| Crystal | System | Method | Remark | ¹⁷O Fermi contact term [MHz] | Principal ¹⁷O HFCC (smallest in magnitude) [MHz] | ¹⁷O hyperfine principal value (intermediate in magnitude) [MHz] | Principal ¹⁷O HFCC (largest in magnitude) [MHz] |
|---|---|---|---|---|---|---|---|
| low-density amorphous InGaZnO$_{4}$ (4.75 g/cm³) | O atom (neighbours Zn at 1.90 Å (which has 4 O), In at 2.05 Å (4 O), In at 2.10 Å (5 O); 2.63 Å from the defect) at interstitial H (charge 0; as H on metal; nearest metals In at 1.8 Å, Ga at 3.0 Å, Ga at 3.6 Å, Zn at 3.6 Å and Zn at 4.3 Å) | HSE06 on r2SCAN geometries | a learned potential made the glass; the structure isn't a minimum in HSE06; this form is never the stable one in HSE06 | -29.6 | -0.9 | -1.6 | -86.3 |